Calculated properties

At the r2SCAN+rVV10 level, a shorted FeCAP made of (001)-oriented Pca21 Hf0.5Zr0.5O2 and (111)-oriented, titanium-terminated TiN electrodes (8 cation planes thick, ordered alloy, rock-salt TiN strained to fit the film, abrupt single-domain model, polarization counted from cubic fluorite, with Nb in place of all the outermost cations and 1/2 O added for each outermost cation at its top interface, polarized toward the top interface) (remark: not checked against measurements; the reference film became distorted at an interface) shows an n-type Schottky barrier shift at the top interface with respect to the stoichiometric case of 0.94 eV.
At the TASK on r2SCAN+rVV10 geometries level, a shorted capacitor of polar (Pca21) Hf0.5Zr0.5O2 (001) between RuAl(110) electrodes (8 cation planes thick, ordered alloy, CsCl-type RuAl strained to fit the film, abrupt single-domain model, polarization counted from cubic fluorite, with 1/2 O removed for each outermost cation at its top interface, polarized toward the top interface) (remark: not checked against measurements) shows an n-type Schottky barrier shift at the top interface with respect to the stoichiometric case of -0.04 eV.
At the LDA on r2SCAN+rVV10 geometries level, a wurtzite-type Al0.67Sc0.33N(0001) capacitor with Ti-terminated TiN(111) electrodes at zero bias (8 cation planes thick, ordered alloy with zigzag chains of the rarer cation, rock-salt TiN strained to fit the film, single domain, with 1/3 O added for each outermost cation at its top interface, polarized away from the top interface) (remark: not checked against measurements; the electrode is strained by up to 5.6%; an interface reacted; sensitive to spin; carriers spilled into the film in r2SCAN+rVV10, so barriers and fields reflect a pinned band edge, not the interface) shows an n-type Schottky barrier shift at the top interface with respect to the stoichiometric case of -0.86 eV.
According to RPBE on r2SCAN+rVV10 geometries, a short-circuited CoSi2(001)/Hf0.5Zr0.5O2(001)/CoSi2(001) capacitor with a ferroelectric Pca2_1 film and Si-terminated electrodes (8 cation planes thick, ordered alloy, fluorite-type CoSi2 strained to fit the film, abrupt single-domain model, polarization counted from cubic fluorite, with 1/2 N added for each outermost cation at its top interface, polarized toward the top interface) (remark: not checked against measurements; the electrode is strained by up to 5.1%) has an n-type Schottky barrier shift at the top interface with respect to the stoichiometric case of -0.48 eV.
At the TASK on r2SCAN+rVV10 geometries level, tetragonal (P4mm) BaTiO3(001) sandwiched between short-circuited Pt(001) electrodes (BaO-terminated, 17 cation planes thick, fcc Pt electrodes lattice-matched to the film, sharp monodomain model, top interface's terminal cations fully replaced by Sr, P pointing up, toward the top interface) (remark: not checked against measurements) shows an n-type Schottky barrier shift at the top interface with respect to the stoichiometric case of -0.52 eV.
According to LDA on r2SCAN+rVV10 geometries, a shorted capacitor of wurtzite AlN (0001) between Ti-ended TiN(111) electrodes (8 cation planes thick, rock-salt TiN strained to fit the film, abrupt single-domain model, with 1/3 N added for each outermost cation at its top interface, polarized toward the top interface) (remark: not checked against measurements; sensitive to spin in the reference capacitor) has an n-type Schottky barrier shift at the top interface with respect to the stoichiometric case of 0.52 eV.
At the PBEsol on r2SCAN+rVV10 geometries level, the Ru(0001)/w-AlN(0001)/Ru(0001) junction in short circuit (8 cation planes thick, hcp Ru strained to fit the film, abrupt single-domain model, with 2/3 N added for each outermost cation at its top interface, polarized away from the top interface) (remark: not checked against measurements; sensitive to the k-mesh in the reference capacitor) shows an n-type Schottky barrier shift at the top interface with respect to the stoichiometric case of -1.14 eV.
According to LDA on r2SCAN+rVV10 geometries, a shorted capacitor of polar (Pca21) Hf0.5Zr0.5O2 (111) between Ir(111) electrodes (6 cation planes thick, ordered alloy, fcc Ir strained to fit the film, abrupt single-domain model, polarization counted from cubic fluorite, with 1 O added for each outermost cation at its top interface, polarized away from the top interface) (remark: not checked against measurements) has an n-type Schottky barrier shift at the top interface with respect to the stoichiometric case of 0.98 eV.
According to PBEsol on r2SCAN+rVV10 geometries, a shorted capacitor of polar (Pca21) Hf0.5Zr0.5O2 (111) between Pt(111) electrodes (6 cation planes thick, ordered alloy, fcc Pt strained to fit the film, abrupt single-domain model, polarization counted from cubic fluorite, with 1 O added for each outermost cation at its top interface, polarized toward the top interface) (remark: not checked against measurements; an electrode reconstructed; an electrode reconstructed in the reference capacitor) has an n-type Schottky barrier shift at the top interface with respect to the stoichiometric case of 0.83 eV.
At the RPBE on r2SCAN+rVV10 geometries level, the short-circuited W(110)/Pca2_1-Hf0.5Zr0.5O2(001)/W(110) heterostructure (film: ordered alloy of 8 cation planes, electrodes: bcc W strained to the film, interfaces: abrupt, single domain, P reference: cubic fluorite, added N at top interface: 1/2 per outermost cation, P direction: toward top interface) (remark: not checked against measurements) shows an n-type Schottky barrier shift at the top interface with respect to the stoichiometric case of -0.06 eV.
According to PBEsol on r2SCAN+rVV10 geometries, a shorted capacitor of polar (Pca21) ZrO2 (001) between Mo(110) electrodes (8 cation planes thick, bcc Mo strained to fit the film, abrupt single-domain model, polarization counted from cubic fluorite, with 1/2 N added for each outermost cation at its top interface, polarized toward the top interface) (remark: not checked against measurements) has an n-type Schottky barrier shift at the top interface with respect to the stoichiometric case of -0.47 eV.
At the PBEsol on r2SCAN+rVV10 geometries level, a short-circuited Rh(111)/Hf0.5Zr0.5O2(111)/Rh(111) capacitor with the film in the ferroelectric Pca2_1 phase (6 cation planes thick, ordered alloy, fcc Rh strained to fit the film, abrupt single-domain model, polarization counted from cubic fluorite, with 1/2 F added for each outermost cation at its top interface, polarized away from the top interface) (remark: not checked against measurements) shows an n-type Schottky barrier shift at the top interface with respect to the stoichiometric case of 0.05 eV.
According to RPBE on r2SCAN+rVV10 geometries, the short-circuited Ru(0001)/Pca2_1-ZrO2(111)/Ru(0001) heterostructure (6 cation planes thick, hcp Ru strained to fit the film, abrupt single-domain model, polarization counted from cubic fluorite, with 1/2 O removed and 1/2 N added for each outermost cation at its top interface, polarized away from the top interface) (remark: not checked against measurements) has an n-type Schottky barrier shift at the top interface with respect to the stoichiometric case of -0.08 eV.
At the LDA on r2SCAN+rVV10 geometries level, the short-circuited W(110)/Pca2_1-ZrO2(001)/W(110) heterostructure (8 cation planes thick, bcc W strained to fit the film, abrupt single-domain model, polarization counted from cubic fluorite, with 1/2 N added for each outermost cation at its top interface, polarized away from the top interface) (remark: not checked against measurements) shows an n-type Schottky barrier shift at the top interface with respect to the stoichiometric case of -0.08 eV.
At the LDA on r2SCAN+rVV10 geometries level, a shorted FeCAP made of (001)-oriented Pca21 Hf0.5Zr0.5O2 and (100)-oriented, oxygen-terminated IrO2 electrodes (8 cation planes thick, ordered alloy, rutile IrO2 strained to fit the film, abrupt single-domain model, polarization counted from cubic fluorite, with 1 O removed for each outermost cation at its top interface, polarized toward the top interface) (remark: not checked against measurements; some inner layers became tetragonal or distorted; an electrode reconstructed; the reference film became distorted at an interface) shows an n-type Schottky barrier shift at the top interface with respect to the stoichiometric case of -0.07 eV.
According to PBEsol on r2SCAN+rVV10 geometries, the short-circuited Ru(0001)/Pca2_1-Hf0.5Zr0.5O2(111)/Ru(0001) heterostructure (6 cation planes thick, ordered alloy, hcp Ru strained to fit the film, abrupt single-domain model, polarization counted from cubic fluorite, with Zr in place of all the outermost cations at its top interface, polarized away from the top interface) (remark: not checked against measurements) has an n-type Schottky barrier shift at the top interface with respect to the stoichiometric case of 0.01 eV.
At the r2SCAN+rVV10 level, a (001)-oriented SrRuO3/P4mm-PbTiO3/SrRuO3 heterostructure with SrO-terminated electrodes under short-circuit boundary conditions (17 cation planes thick, ending in TiO2, cubic perovskite SrRuO3 strained to fit the film, abrupt single-domain model, with Al in place of all the outermost cations at its top interface, polarized toward the top interface, reached by spontaneous reversal from the opposite polarity) (remark: not checked against measurements; sensitive to spin; carriers spilled into the film in r2SCAN+rVV10, so barriers and fields reflect a pinned band edge, not the interface; sensitive to spin in the reference capacitor; a band edge is near the Fermi level in r2SCAN+rVV10, so carriers may spill into the film in the reference capacitor) shows a shift of the top interface's electron barrier from the stoichiometric interface's (with the stoichiometric capacitor polarized the opposite way) of -0.36 eV.
According to LDA on r2SCAN+rVV10 geometries, a shorted capacitor of polar (Pca21) HfO2 (001) between W(110) electrodes (8 cation planes thick, bcc W strained to fit the film, abrupt single-domain model, polarization counted from cubic fluorite, with 1/2 O added for each outermost cation at its top interface, polarized toward the top interface) (remark: not checked against measurements) has an n-type Schottky barrier shift at the top interface with respect to the stoichiometric case of -0.18 eV.